Computed values

crystal, symmetry, functional, bulk resistivity at room temperature [μΩ-cm]
PdIn₂, Fm3̄m, r²SCAN, 6.0